First-principles data

| crystal | system | theory | remark | result |
|---|---|---|---|---|
| clean C54-TiSi₂(001) slab | Pt atom (in C3H9Pt; bonded to 3 C, and to 2 Si and Ti of the surface) of reacted Pt(MeCp)Me3 (split into C3H9Pt (on Si and Ti) and C6H7 (on Ti)), θ = 0.64 nm⁻² | r²SCAN+rVV10 | the thin slab distorts; the surface is metastable, as it has a lower form; other products may be lower | shortest bond length Pt-C 2.13 Å; longest bond length Pt-C 2.15 Å; shortest bond length Pt-Si (to the surface) 2.35 Å; longest bond length Pt-Si (to the surface) 2.47 Å; bond length Pt-Ti (to the surface) 2.94 Å; height above the adsorbate-free surface's top heavy atom 1.8 Å |
| bare Mo(110) slab | Pt atom (bonded to 3 C, and to 3 Mo of the surface) of intact adsorbed Pt(MeCp)Me3, θ = 0.89 nm⁻² | r²SCAN+rVV10 | partly dissociated, with a bond stretched by over 18% | shortest bond length Pt-C 2.10 Å; longest bond length Pt-C 2.12 Å; shortest bond length Pt-Mo (to the surface) 2.66 Å; longest bond length Pt-Mo (to the surface) 2.70 Å; height above the adsorbate-free surface's top heavy atom 2.1 Å |